{"compound": "AlN(0001) with 0.75 F per top-layer Al atom", "system": "Al atom (in C2H6Al; bonded to 2 C, and to 2 F of the surface) of reacted AlMe2Cl (split into C2H6Al (on Al and F) and Cl (on Al)), adsorbate coverage of 1.00 per nm²", "method": "HSE06 ΔSCF on r²SCAN+rVV10 geometries", "remark": "its lab check passed, but had no case like this; the slab has an unscreened polarization field; the slab's own field lowers the top's lines by roughly 0.55 eV against the substrate's; other products may be lower", "core-level Al 2p3/2 binding-energy shift (relative to the substrate's own line) [eV]": 1.46}
{"compound": "reaction MoCl5(g) + 13/2 Si2Cl6(g) → MoSi2(s) + 11 SiCl4(g)", "method": "rev-vdW-DF2", "remark": "this method missed its lab check, putting depositions too far uphill", "electronic reaction energy [eV]": -5.01, "reaction free energy with each gas at 1 bar (200 °C) [eV]": -6.71, "reaction free energy with each gas at 1 bar (300 °C) [eV]": -7.01, "reaction free energy with each gas at 1 bar (400 °C) [eV]": -7.30}
{"compound": "the reaction RuH(PF2)* → Ru(PF2)* + H* on Ru(0001)", "method": "RPBE//rev-vdW-DF2", "remark": "this method puts whole depositions too far uphill", "reaction energy (each species adsorbed separately) [eV]": 0.04}
{"compound": "Σ33 (441)[1-10] symmetric tilt grain boundary in rock-salt MgO", "method": "DFT (r2SCAN)", "shortest Mg-Mg distance [Å]": 2.55, "shortest Mg-O distance [Å]": 1.95, "shortest O-O distance [Å]": 2.60}